Formula, Symmetry, Case, Functional, Remark, Result
4H-silicon carbide, "P6_3mc, no. 186", "magnesium-carbon pair (MgSi–CSi), 4H polytype, charge +1, spin 3/2, on the hexagonal site of Si and the quasi-cubic site of Si, about Cs symmetry, nucleus: Mg with 4 C at 2.13 to 2.24 Å, part of the defect, 3.02 Å from the atom with the most spin", HSE, "the sign means little, as η is near 1", quadrupole coupling eQVzz/h of ²⁵Mg 7.55 MHz; field-gradient asymmetry η 0.94
magnesia, -, "chromium substitutional on magnesium (CrMg), charge +2, spin 1, about C2h symmetry, nucleus: Mg with 6 O at 2.06 to 2.14 Å, 3.01 Å from the atom with the most spin, mean of 8 alike", PBEsol on HSE06 geometries, -, quadrupole coupling eQVzz/h of ²⁵Mg -1.64 MHz; net spin on the atom (in its Voronoi cell) 0.003 electrons
wurtzite GaN, P63mc, "Cd on Ga's site next to Mg on Ga's site, charge 0, spin 1, about Cs symmetry, nucleus: Mg with 4 N at 2.02 to 2.06 Å, part of the defect, 2.06 Å from the atom with the most spin", r2SCAN on HSE06 geometries, -, quadrupole coupling eQVzz/h of ²⁵Mg 6.67 MHz; net spin on the atom (in its Voronoi cell) 0.001 electrons
aluminum nitride, -, "vacancy-magnesium pair (VAl–MgAl), charge 0, spin 1, about Cs symmetry, nucleus: Mg with 4 N at 2.01 to 2.06 Å, part of the defect, 3.11 Å from the atom with the most spin", HSE, the ground state is unsure; may be spin-contaminated, quadrupole coupling eQVzz/h of ²⁵Mg 5.68 MHz; field-gradient asymmetry η 0.38; net spin on the atom (in its Voronoi cell) -0.002 electrons; net s spin on the atom (in its PAW sphere) 0.001 electrons; net p spin on the atom (in its PAW sphere) 0.001 electrons; net d spin on the atom (in its PAW sphere) -0.002 electrons